{"compound": "SrCrS2", "space_group": "P4/nmm", "method": "DFT-LDA", "ΔH_f [eV/atom]": -1.3}
{"compound": "CsRbIrCl4Br2", "space_group": "I-4m2", "method": "PBEsol+SOC", "largest single-site spin moment (m_max) [μB]": 0.175, "magnitude of the largest atomic orbital magnetic moment [μB]": 0.264}
{"compound": "CaFeIrGe2", "space_group": "I-4m2", "method": "r2SCAN meta-GGA", "remark": "doubtful", "V/N [Å3/atom]": 18}
{"compound": "BeCu2SnTe4", "space_group": "I-4", "method": "DFT (PBEsol)", "V/N [Å3/atom]": 26}
{"compound": "HfSiGe2O8", "space_group": "C2/m", "system": "C2/m order with 33% unlike pairs", "method": "HSE06 hybrid DFT", "V/N [Å3/atom]": 10}
{"compound": "PbCd2SeTe2", "space_group": "P3m1", "method": "HSE06 hybrid DFT", "V/N [Å3/atom]": 37}
{"compound": "TaMnSe5", "space_group": "P21/m", "system": "no spin", "method": "vdW-DF-cx", "remark": "doubtful: it includes the strain energy of another functional's geometry", "E − E_FM (FM-initialized reference) [meV per Mn atom]": 319.9}
{"compound": "Pb7S2Se2Te3", "space_group": "C2/m", "method": "DFT (PBEsol)", "V/N [Å3/atom]": 30}
{"compound": "Ni4Cu5Sn3", "space_group": "P3m1", "system": "on the lattice of Ni4Cu5Al3", "method": "HSE06 hybrid DFT", "mean density of states in a window of roughly ±0.4 eV centred on E_F [states/eV per atom]": 0.280}
{"compound": "cubic SrMn7O12", "system": "-2% biaxial strain in the (001) plane", "method": "DFT (PBEsol)", "calculated bandgap [eV]": 0.0}
{"compound": "Ta2VSiC4", "space_group": "P3m1", "method": "r2SCAN meta-GGA", "ρ_calc [g/cc]": 8.072, "avg. NN distance r_NN [Å]": 1.969, "cell length a [Å]": 3.260, "unit-cell edge length c [Å]": 10.93, "avg. NN distance at the V site (4 neighbors) [Å]": 1.979}
{"compound": "Hg2C", "space_group": "Fm-3m", "method": "r2SCAN meta-GGA", "V/N [Å3/atom]": 18}
{"compound": "ordered Cd0.5Zn0.5S0.25Se0.75", "space_group": "P3m1", "method": "Stillinger-Weber (force field)", "C44 [GPa]": 28.91, "Hill-averaged Poisson ratio": 0.276, "polycrystalline longitudinal sound velocity [km s⁻¹]": 4.529, "aggregate shear-wave velocity V_S [km s⁻¹]": 2.517, "elastic Debye temperature θ_D [K]": 287.6}
{"compound": "Sr3MnFeO7", "space_group": "Cmmm", "method": "r2SCAN meta-GGA", "net magnetization [μB per atom]": 0.6}
{"compound": "ordered Pt2CuIn0.5Ga0.5", "space_group": "P4/mmm", "method": "DFT (PBEsol)", "calculated bandgap [eV]": 0.0}
{"compound": "Ti2RhNi8", "space_group": "C2/m", "method": "r2SCAN meta-GGA", "avg. NN distance at the Ti site (12 neighbors) [Å]": 2.555}
{"compound": "InAl3P3Sb", "space_group": "Pmm2", "system": "+1% uniaxial strain along [001]", "method": "rSCAN", "CBM effective mass [m0]": 0.30}
{"compound": "SmCoSi", "space_group": "P4/nmm", "method": "DFT (PBEsol)", "mean density of states in a window of roughly ±0.2 eV centred on E_F [states/eV per atom]": 3.163, "spin polarization around the Fermi energy [%]": 79.33, "largest single-site spin moment (m_max) [μB]": 5.487}
{"compound": "ordered SrCd0.5Zn0.5OS", "space_group": "P3m1", "method": "LDA+U", "hole conductivity effective mass (directional harmonic mean) [m0]": 0.571}
{"compound": "ordered NaAlAs0.75P0.25", "space_group": "P1", "method": "DFT (PBEsol)", "V/N [Å3/atom]": 23}
{"compound": "SnZr3Se6Te2", "space_group": "P3m1", "system": "at 4.5 GPa", "method": "rev-vdW-DF2", "V/N [Å3/atom]": 24}
{"compound": "C22H12N2O2S", "space_group": "P-1", "system": "at 3 GPa", "method": "TM", "remark": "doubtful", "CBM effective mass [m0]": 4.11}
{"compound": "LiZrRhSi", "space_group": "F-43m", "method": "LDA (VWN)", "calculated bandgap [eV]": 1.5}
{"compound": "BaCu2O2", "space_group": "I4_1/amd", "system": "-3% biaxial strain in the (110) plane", "method": "HSEsol", "calculated bandgap [eV]": 2.3}
{"compound": "Nb7Co", "space_group": "Pm-3", "method": "HSE06 hybrid DFT", "mean density of states in a window of roughly ±0.2 eV centred on E_F [states/eV per atom]": 0.698}
{"compound": "Na2LaSbSe4", "space_group": "P2/m", "method": "PET-MAD-S 1.6 (machine-learned potential)", "lowest zone-centre optic mode frequency (negative when imaginary) [1/cm]": -50.94}
{"compound": "FeCu2", "space_group": "Fmmm", "system": "-0.75% biaxial strain in the (001) plane", "method": "DFT (PBEsol)", "remark": "not the ground state", "V/N [Å3/atom]": 11}
{"compound": "Cd3BiCl3", "space_group": "Pm", "method": "PBEsol+D3(BJ)", "remark": "doubtful: the cells may differ in a second way, such as a distortion that only some of them made, so their differences needn't come from the stated change", "hole conductivity effective mass (directional harmonic mean) [m0]": 0.211}
{"compound": "CuRuNb2", "space_group": "P4/mmm", "method": "DFT (PBEsol)", "V/N [Å3/atom]": 15}
{"compound": "LiVPtCd", "space_group": "F-43m", "method": "HSE12+SOC", "V/N [Å3/atom]": 15}
{"compound": "Sr4WSnO8", "space_group": "P4/mmm", "method": "DFT (PBEsol)", "mean density of states in a window of roughly ±0.4 eV centred on E_F [states/eV per atom]": 0.199}
{"compound": "GeSiO3", "space_group": "Pm-3m", "method": "HSE06 hybrid DFT", "ΔH_f [eV/atom]": -1.7}